Computed values

## lead titanium oxide (Pb2TiO4) (P42/mbc), (111)-oriented surface
r2SCAN+rVV10 results
E_surf: 0.69 J/m2